Simulation summary

MoNiCu₂ [P4mm, no. 99] by r²SCAN+rVV10 -> D(E) averaged from about 0.2 eV below to about 0.2 eV above EF 0.664 states/eV per atom, avg. Fermi velocity vF 3.748 10⁵ m/s
Ti₃Mo₂Ni [P4/mmm, no. 123], Zr substitutional on Ti (14-fold site), Zr doping level: 8.33% by OFR2 -> D(E) averaged from about 0.4 eV below to about 0.4 eV above EF 1.105 states/eV per atom